amorphous InGaZnO4, In atom (bonded to 6 O; 2.67 Å from the defect) at interstitial H (charge -1; as a hydroxyl; nearest metals Zn at 2.4 Å, Zn at 2.4 Å, Zn at 2.5 Å, In at 2.7 Å and Ga at 2.8 Å)
functional: DFT-r2SCAN
remark: such values missed their lab check, which had only other elements; a learned potential made the glass; metals trap two of the electrons, and in HSE06 such forms are almost never as stable as charge +1; includes a lasting rearrangement of the glass
quadrupole coupling C_Q of ¹¹⁵In: -245 MHz
field-gradient asymmetry η: 0.13